First-principles data

We ran MACE-MPA-0 (machine-learned potential) on In2AlAsSb2 (space group Cm) and found that its volume is 31.7 Å³ per atom.
When InGaSc2O6 (space group R3) is calculated with DFT (PBEsol), the mean electron mass is 0.43 electron masses.
When Y3In2Al3N8 (space group Cm) is calculated with DFT-LDA, the calculated band gap is 1.15 eV.
We ran DFT (PBE) on Al_Co in delafossite PdCoO2 (sublattice concentration 1/7) and found that its substitution energy is -4.61 eV.